As$_2$O$_6$Sr (C2/m); r2SCAN; mean distance from the As site to its 5 nearest neighbours: 1.838 Å